Simulation summary

[PBEsol] FeMnPdPt in Cmmm: magnetic moment per atom = 1.80 μB per atom
[PBEsol] AlLiMn4Se8 in F-43m (remark: not the ground state): magnetic moment per atom = 1.02 μB per atom
[HSEsol] Cl3FeRb in P63/mmc, (0001) in-plane biaxial strain of +2%, no out-of-plane cell relaxation: magnetic moment per atom = 0.80 μB per atom
[LAK] CdCoO3 in Pnma: magnetic moment per atom = 0.58 μB per atom
[PBE] Pd2CoNi in Fm-3m, at 6 GPa: magnetic moment per atom = 0.84 μB per atom
[r2SCAN] B2 iron monoaluminide: magnetic moment per atom = 0.90 μB per atom
[SCAN] CdCuO2 in R3m, under uniaxial strain of +1% in the [0001] direction: magnetic moment per atom = 0.25 μB per atom
[r2SCAN] V3Si in P63/mmc: magnetic moment per atom = 0.27 μB per atom
[LAK] Ba2FeTaO6 (barium iron tantalate) in P4/mmm, (001) in-plane biaxial strain of -3% (remark: not the ground state): magnetic moment per atom = 0.47 μB per atom
[r2SCAN] CdCo2Fe in Fm-3m: magnetic moment per atom = 1.51 μB per atom
[PBEsol] AgF4NiTl in I4mm: magnetic moment per atom = 0.29 μB per atom
[optB88-vdW] AgCo in P3m1, (0001) in-plane biaxial strain of -1.5%, no out-of-plane cell relaxation: magnetic moment per atom = 0.81 μB per atom
[r2SCAN] Ni3O6Se in P21/c: magnetic moment per atom = 0.20 μB per atom
[r2SCAN+rVV10] HfFe6Ge6 in P6/mmm, spins alternating (0001) planes: magnetic moment per atom = 0.00 μB per atom
[PBE] B6LaV12 in R-3m: magnetic moment per atom = 0.00 μB per atom
[r2SCAN] O8Ti3V in C2/m, under uniaxial strain of -1.5% in the [010] direction: magnetic moment per atom = 0.08 μB per atom
[vdW-DF-C09] BiMnO3 (bismuth manganese trioxide) in R3c, fixed BiNiO3 cell: magnetic moment per atom = 0.74 μB per atom [experimental value: unstrained BiMnO3 (perovskite): saturation moment per atom = 0.72 μB]
[PBEsol] RuFe2Pt in P4/mmm (remark: not the ground state): magnetic moment per atom = 1.43 μB per atom
[PBEsol] GeFe2O4 in Fd-3m, spins ferromagnetic: magnetic moment per atom = 1.14 μB per atom
[PBE] Co3Pd in P-6m2: magnetic moment per atom = 1.35 μB per atom
[LDA+U] Hf2TiVO8 in Cm: magnetic moment per atom = 0.08 μB per atom
[PBE] As6Ca2Fe6Sr in C2/m: magnetic moment per atom = 0.00 μB per atom
[LDA] CCrNTi in Cm, (001) in-plane biaxial strain of +2.4%: magnetic moment per atom = 0.00 μB per atom
[PBEsol] FePtNi6 in Pmm2, -1% biaxial strain in the (001) plane: magnetic moment per atom = 0.89 μB per atom